Calculated properties

| formula | space group | method | calculated band-gap energy [eV] |
|---|---|---|---|
| rhombohedral Ba3OSe4Si | R3m | r²SCAN | 3.0 |